Calculated properties

In-Zn-O in the amorphous phase (In:Zn at. ratio 2:1), Zn atom (bonded to 5 O; to 4 O without the defect; 3.02 Å from the defect) at interstitial H (charge +1; as a hydroxyl; nearest metals Zn at 2.4 Å, In at 2.6 Å, In at 2.7 Å, In at 2.7 Å and Zn at 3.0 Å) by HSE06 on r2SCAN geometries (remark: such values missed their lab check; a learned potential made the glass; includes a lasting rearrangement of the glass) → C_Q(⁶⁷Zn) -31.5 MHz
ferroelectric orthorhombic HfO2, Zr_Hf–Sc_Hf complex, charge 0, spin 1/2, about C1 symmetry, nucleus: O with 1 Zr at 2.02 Å, 1 Hf at 2.10 Å and 1 Sc at 2.16 Å, 2.69 Å from the atom with the most spin by DD-PBE0 on HSE06 geometries (remark: the electron may be partly the host's own) → Fermi contact hyperfine coupling a_iso of ¹⁷O -4.91 MHz, axial component of the ¹⁷O hyperfine tensor, (A∥ − A_iso)/2 -6.77 MHz, quadrupolar coupling constant χ of oxygen-17 -0.88 MHz, net spin within the atom's Voronoi cell 0.038 electrons
SiH2I* → SiHI* + H* on Si/Ti-terminated Ti5Si3(0001) by rev-vdW-DF2 (remark: not checked against measurements; the program warned about an electronic state) → surface reaction energy ΔE, each adsorbate in its own cell -0.85 eV
zinc-blende GaP [F-43m], Ga on P's site, charge 0, spin 1, about C3v symmetry, nucleus: Ga with 1 Ga at 2.35 Å and 3 P at 2.36 to 2.37 Å, 2.35 Å from the atom with the most spin by DD-PBE0 on HSE06 geometries (remark: the ground state is unsure) → net spin within the atom's Voronoi cell 0.004 electrons
low quartz (SiO2), Ir_Si, charge -1, spin 1, about C2 symmetry, nucleus: O with 2 Si at 1.59 to 1.61 Å, 4.35 Å from the atom with the most spin, mean of 2 alike by PBEsol on HSE06 geometries → Fermi contact hyperfine coupling a_iso of ¹⁷O -0.93 MHz, axial component of the ¹⁷O hyperfine tensor, (A∥ − A_iso)/2 -0.21 MHz, quadrupolar coupling constant χ of oxygen-17 -5.02 MHz, net spin within the atom's Voronoi cell 0.003 electrons
Cu [Fm-3m], single B-step kink (close-packed step, triangular microfacet) on (111), unreconstructed, from the vicinal (13 15 7) surface with kinks 8.8 Å apart and terraces 7.3 Å wide by r2SCAN+rVV10 on rescaled PBEsol geometries (remark: this method missed its lab check; not converged with the slab's thickness or the k-mesh) → average distance between independent, thermally generated kinks as estimated at 25 °C 53 nm
La-doped polar orthorhombic Hf0.25Zr0.75O2 (Pca2₁) with La on 6.25% of cation sites and charge-compensating vacancies on 1.56% of O sites, stress-free, one quasi-random Zr23Hf7La2O63 cell, single domain, axis 1 the long one and 3 along the polarization as counted from fluorite by r2SCAN+rVV10 (remark: not checked against measurements) → piezoelectric strain coefficient d33 -2.8 pm/V, piezoelectric strain coefficient d31 -2.5 pm/V, piezoelectric strain coefficient d32 -3.4 pm/V, piezoelectric strain coefficient d15 -3.9 pm/V, piezoelectric strain coefficient d24 7.5 pm/V, film piezoelectric modulus d33,f under substrate clamping, along c -4.69 pm/V
CuAl2 [I4/mcm], randomly placed Pd atoms on Cu sites, 11.9 per 100 lattice sites, or 36% of the Cu sites by LDA on PBEsol geometries → g(EF), electronic density of states per atom at the Fermi level 0.38 states/(eV atom)